Compound, System, Functional, Remark, Result
low-density amorphous structure of InGaZnO4 at 5.24 grams per cubic centimetre, "O atom (bonded to 1 In and 2 Ga; 2.97 Å from the defect) at an O vacancy holding two H (charge +2; as one H on metal and a hydroxyl; the missing O was bonded to 2 Ga and 1 Zn; nearest metals Ga at 1.7 Å, Ga at 1.9 Å, In at 4.0 Å, Ga at 4.0 Å and Zn at 4.2 Å)", HSE06 on r2SCAN geometries, such values missed their lab check; a learned potential made the glass, ¹⁷O quadrupolar coupling constant C_Q 5.12 MHz
amorphous indium gallium zinc oxide with an atomic ratio of In:Ga:Zn = 5:1:3, "O atom (bonded to 1 In, 1 Ga and 2 Zn; to 1 Ga and 2 Zn without the defect; 2.46 Å from the defect) at interstitial H (charge -1; as a hydroxyl; nearest metals Zn at 2.4 Å, Zn at 2.4 Å, In at 2.7 Å, In at 2.7 Å and Ga at 2.7 Å)", LAK on r2SCAN geometries, "such values missed their lab check; a learned potential made the glass; it may ionize in a larger cell; metals trap two of the electrons, and in HSE06 such forms are almost never as stable as charge +1", ¹⁷O quadrupolar coupling constant C_Q -2.77 MHz
amorphous indium gallium zinc oxide with an atomic ratio of In:Ga:Zn = 4:2:3, "O atom (bonded to 3 In and 1 Zn; 3.05 Å from the defect) at interstitial H (charge +1; as a hydroxyl; nearest metals Zn at 2.3 Å, In at 2.6 Å, In at 2.6 Å, Zn at 2.6 Å and In at 3.0 Å)", r2SCAN, such values missed their lab check; a learned potential made the glass; the structure isn't a minimum in HSE06; includes a lasting rearrangement of the glass, ¹⁷O quadrupolar coupling constant C_Q 3.55 MHz; EFG tensor asymmetry 0.12
amorphous indium gallium zinc oxide with an atomic ratio of In:Ga:Zn = 2:1:1, "O atom (bonded to 3 In; 2.78 Å from the defect) at an O vacancy (charge 0; the missing O was bonded to 3 In and 1 Zn; nearest metals Zn at 1.7 Å, In at 2.1 Å, In at 2.1 Å, In at 2.6 Å and In at 3.5 Å)", r2SCAN, such values missed their lab check; a learned potential made the glass, ¹⁷O quadrupolar coupling constant C_Q 6.15 MHz; EFG tensor asymmetry 0.41
amorphous oxide of In and Zn in the atomic ratio 1:1, "O atom (bonded to 4 In; 3.48 Å from the defect) at interstitial H (charge -1; as H on metal; nearest metals Zn at 1.7 Å, In at 1.8 Å, In at 3.1 Å, Zn at 3.1 Å and In at 3.3 Å)", HSE06 on r2SCAN geometries, such values missed their lab check; a learned potential made the glass; usually not the lowest form at this charge; includes a lasting rearrangement of the glass, ¹⁷O quadrupolar coupling constant C_Q -1.21 MHz
amorphous In-Zn oxide (In:Zn = 1:2), "O atom (bonded to 1 In and 3 Zn; 2.99 Å from the defect) at an O vacancy (charge 0; the missing O was bonded to 1 In and 3 Zn; nearest metals In at 1.9 Å, Zn at 2.0 Å, Zn at 2.5 Å, Zn at 2.6 Å and Zn at 3.3 Å)", LAK on r2SCAN geometries, such values missed their lab check; a learned potential made the glass; the structure isn't a minimum in HSE06; includes a lasting rearrangement of the glass, ¹⁷O quadrupolar coupling constant C_Q -1.05 MHz
amorphous oxide of Ga and Zn in the atomic ratio 1:5, "O atom (bonded to 4 Zn; 2.87 Å from the defect) (the higher in coupling of 2 such) at an O vacancy holding two H (charge +2; as one H on metal and a hydroxyl; the missing O was bonded to 2 Ga and 1 Zn; nearest metals Ga at 1.4 Å, Zn at 1.9 Å, Ga at 2.3 Å, Zn at 3.6 Å and Zn at 3.6 Å)", r2SCAN, such values missed their lab check; a learned potential made the glass; includes a lasting rearrangement of the glass, ¹⁷O quadrupolar coupling constant C_Q 1.74 MHz; EFG tensor asymmetry 0.46
amorphous oxide of In and Zn in the atomic ratio 1:5, "O atom (bonded to 1 In and 3 Zn at 1.93 to 2.12 Å), melt-quench model no. 2, without defects", r2SCAN, such values missed their lab check; a learned potential made the glass, ¹⁷O quadrupolar coupling constant C_Q -1.22 MHz; EFG tensor asymmetry 0.41
amorphous Ga2O3, "O atom (bonded to 3 Ga; 3.39 Å from the defect) (the lower in coupling of 2 such) at an O vacancy (charge 0; the missing O was bonded to 3 Ga; nearest metals Ga at 1.7 Å, Ga at 1.9 Å, Ga at 3.1 Å, Ga at 3.2 Å and Ga at 3.7 Å)", r2SCAN, such values missed their lab check; a learned potential made the glass; includes a lasting rearrangement of the glass, ¹⁷O quadrupolar coupling constant C_Q 4.94 MHz; EFG tensor asymmetry 0.72
amorphous Ga-Zn oxide (Ga:Zn = 1:2), "O atom (bonded to 1 Ga and 2 Zn; to 1 Ga and 3 Zn without the defect; 3.19 Å from the defect) at an O vacancy holding two H (charge 0; as two H on metals; the missing O was bonded to 2 Ga and 1 Zn; nearest metals Ga at 1.8 Å, Zn at 2.0 Å, Zn at 2.5 Å, Zn at 2.6 Å and Zn at 3.5 Å)", LAK on r2SCAN geometries, such values missed their lab check; a learned potential made the glass; includes a lasting rearrangement of the glass, ¹⁷O quadrupolar coupling constant C_Q 3.48 MHz
amorphous indium gallium zinc oxide with an atomic ratio of In:Ga:Zn = 1:2:1, "O atom (neighbours Ga at 1.85 Å (which has 4 O), Ga at 1.86 Å (4 O), Ga at 1.88 Å (5 O); 2.97 Å from the defect) at an O vacancy holding one H (charge +1; as H on metal; the missing O was bonded to 3 Ga; nearest metals Ga at 1.9 Å, Ga at 2.3 Å, Ga at 2.3 Å, Zn at 2.5 Å and Ga at 3.4 Å)", r2SCAN, such values missed their lab check; a learned potential made the glass, ¹⁷O quadrupolar coupling constant C_Q 5.59 MHz; EFG tensor asymmetry 0.42
amorphous indium gallium zinc oxide with an atomic ratio of In:Ga:Zn = 10:1:1, "O atom (bonded to 2 In and 2 Ga; 3.37 Å from the defect) at interstitial H (charge -1; as H on metal; nearest metals In at 1.8 Å, In at 2.7 Å, In at 2.7 Å, In at 3.1 Å and In at 3.1 Å)", r2SCAN, "such values missed their lab check; a learned potential made the glass; usually not the lowest form at this charge; the sign means little, as η is near 1", ¹⁷O quadrupolar coupling constant C_Q 1.44 MHz; EFG tensor asymmetry 0.99
amorphous indium gallium zinc oxide with an atomic ratio of In:Ga:Zn = 5:1:6, "O atom (neighbours Ga at 1.85 Å (which has 4 O), In at 2.03 Å (5 O), In at 2.18 Å (5 O); 2.85 Å from the defect) at an O vacancy holding one H (charge +1; as H on metal; the missing O was bonded to 3 In; nearest metals In at 2.1 Å, In at 2.3 Å, In at 2.6 Å, In at 2.9 Å and In at 3.3 Å)", HSE06 on r2SCAN geometries, such values missed their lab check; a learned potential made the glass, ¹⁷O quadrupolar coupling constant C_Q 5.54 MHz; EFG tensor asymmetry 0.27
amorphous indium gallium zinc oxide with an atomic ratio of In:Ga:Zn = 3:1:1, "O atom (bonded to 1 In, 1 Ga and 2 Zn; 2.93 Å from the defect) at an O vacancy holding one H (charge -1; as H on metal; the missing O was bonded to 2 In and 2 Zn; nearest metals Ga at 1.6 Å, In at 1.6 Å, Zn at 2.1 Å, Ga at 3.2 Å and Zn at 3.4 Å)", LAK on r2SCAN geometries, "such values missed their lab check; a learned potential made the glass; it may ionize in a larger cell; metals trap two of the electrons, and in HSE06 such forms are almost never as stable as charge +1; the sign means little, as η is near 1", ¹⁷O quadrupolar coupling constant C_Q 2.42 MHz
amorphous oxide of In and Ga in the atomic ratio 2:1, "O atom (bonded to 1 In and 2 Ga; 2.25 Å from the defect) at interstitial H (charge +1; as a hydroxyl; nearest metals Ga at 2.4 Å, In at 2.7 Å, Ga at 2.8 Å, Ga at 3.0 Å and In at 3.2 Å)", LAK on r2SCAN geometries, such values missed their lab check; a learned potential made the glass, ¹⁷O quadrupolar coupling constant C_Q 5.85 MHz
amorphous indium gallium zinc oxide with an atomic ratio of In:Ga:Zn = 1:3:2, "O atom (bonded to 1 Ga and 2 Zn; 3.90 Å from the defect) at an O vacancy holding one H (charge -1; as H on metal; the missing O was bonded to 1 In and 3 Ga; nearest metals Ga at 1.8 Å, Ga at 2.2 Å, In at 2.2 Å, Ga at 2.4 Å and Ga at 3.0 Å)", r2SCAN, "such values missed their lab check; a learned potential made the glass; metals trap two of the electrons, and in HSE06 such forms are almost never as stable as charge +1; includes a lasting rearrangement of the glass", ¹⁷O quadrupolar coupling constant C_Q 5.64 MHz; EFG tensor asymmetry 0.88